DFT results

CdHg3Te4 (P-4m2), on the lattice of MgHg3Te4 by PBEsol+D3(BJ) -> computed band gap 0.00 eV
BaMgCu2P2 (P-3m1) by DFT-r2SCAN (remark: without LO-TO splitting) -> highest zone-center phonon frequency 270 cm-1